First-principles data

According to r²SCAN+rVV10, single Fe atom on freestanding pristine monolayer PtS2 in the 1T phase (at the transition state for passing through) has an out-of-plane distance from the center plane of the sheet of 0.38 Å, a q_Bader(Fe) of 1.13 e, a Hirshfeld spin moment of Fe of 3.50 μ_B, a M_tot of 6 μ_B, a shortest Fe-S distance of 2.24 Å and a shortest Fe-Pt distance of 2.39 Å.
According to r²SCAN+rVV10, single Ir atom on suspended pristine single-layer h-BN, 2% biaxial tension applied (at the transition state for passing through) has an out-of-plane distance from the center plane of the sheet of 0.12 Å, a q_Bader(Ir) of -0.11 e, a Hirshfeld spin moment of Ir of 0.64 μ_B, a M_tot of 1 μ_B, a shortest Ir-B distance of 1.90 Å and a shortest Ir-N distance of 1.92 Å.
According to r²SCAN+rVV10, one Ni adatom on unsupported graphene with a double vacancy whose 4 dangling bonds are each capped by one H (at its deepest site) has an out-of-plane distance from the center plane of the sheet of 0.26 Å, a q_Bader(Ni) of 0.59 e, a Hirshfeld spin moment of Ni of 0.00 μ_B, a M_tot of 0 μ_B, a shortest Ni-H distance of 1.64 Å and a shortest Ni-C distance of 1.92 Å.
At the r²SCAN+rVV10 level, isolated Rh atom on substrate-free 1H-MoS2 single layer with two side-by-side through-thickness S divacancies (at the transition state for passing through) shows an out-of-plane distance from the center plane of the sheet of 0.14 Å, a q_Bader(Rh) of -0.58 e, a Hirshfeld spin moment of Rh of 0.05 μ_B, a M_tot of 1 μ_B, a shortest Rh-Mo distance of 2.30 Å and an E_def of the sheet of 2.72 eV.
According to r²SCAN+rVV10, one Na atom on free-standing monolayer 1T-ZrS2 with two S vacancies, one in each face and as close as they can be (where it lands) (remark: this method missed its lab check) has an out-of-plane distance from the center plane of the sheet of 3.10 Å.
According to r²SCAN+rVV10, one lithium atom on an unsupported 1H-WSe2 monolayer with a pair of selenium vacancies stacked directly above one another in the two faces (where it lands) (remark: this method missed its lab check) has an out-of-plane distance from the center plane of the sheet of 2.46 Å.
At the r²SCAN+rVV10 level, isolated K atom on substrate-free 1T-SnS2 single layer with a cross-layer S vacancy pair on nearest-neighbour top and bottom sites (at the transition state for passing through) (remark: the highest hop lies on one face, not in the crossing) shows an out-of-plane distance from the center plane of the sheet of 2.88 Å, a q_Bader(K) of 0.88 e, a Hirshfeld spin moment of K of 0.06 μ_B, a M_tot of 1 μ_B, a shortest K-S distance of 3.16 Å and a shortest K-Sn distance of 3.69 Å.
At the r²SCAN+rVV10 level, one Cr atom on free-standing pristine graphene, at 6% biaxial tension (at the transition state for passing through) shows an out-of-plane distance from the center plane of the sheet of 0.00 Å, a q_Bader(Cr) of 1.28 e, a Hirshfeld spin moment of Cr of 1.80 μ_B, a M_tot of 2 μ_B, a shortest Cr-C distance of 1.89 Å and an E_def of the sheet of 8.18 eV.
At the r²SCAN+rVV10 level, one He atom on free-standing graphene with a Stone-Wales defect (at the transition state for passing through) shows a vertical distance from the central plane of the sheet of 0.00 Å, a lateral offset from the center of the defect of 1.63 Å, a q_Bader(He) of -0.07 e, a minimum guest-to-sheet helium–carbon distance r_min of 1.63 Å, an enlargement of the opening, measured as the mean in-plane movement of the guest's nearest neighbours away from it of 0.05 Å and a maximum displacement d_max of any atom in the sheet of 0.19 Å.
At the r²SCAN+rVV10 level, one Zn atom on free-standing graphene with a Stone-Wales defect (at the transition state for passing through) shows an out-of-plane distance from the center plane of the sheet of 1.27 Å, a q_Bader(Zn) of 0.85 e, a Hirshfeld spin moment of Zn of 0.00 μ_B, a M_tot of 0 μ_B, a shortest Zn-C distance of 1.90 Å and an E_def of the sheet of 7.13 eV.
According to r²SCAN+rVV10, lone Cu adatom on a suspended h-BN sheet, one layer thick, with a tetravacancy of one N and its three neighbours, its 6 edge atoms replaced by O (at the transition state for passing through) has an out-of-plane distance from the center plane of the sheet of 0.00 Å, a q_Bader(Cu) of 0.19 e, a Hirshfeld spin moment of Cu of 0.56 μ_B, a M_tot of 1 μ_B, a shortest Cu-O distance of 2.56 Å and a shortest Cu-B distance of 2.94 Å.
At the r²SCAN+rVV10 level, single Cu adatom on a free-standing pristine 1H-MoTe2 monolayer (at the transition state for passing through) shows an out-of-plane distance from the center plane of the sheet of 2.51 Å, a q_Bader(Cu) of 0.23 e, a Hirshfeld spin moment of Cu of 0.02 μ_B, a M_tot of 1 μ_B, a shortest Cu-Te distance of 2.38 Å and an E_def of the sheet of 0.72 eV.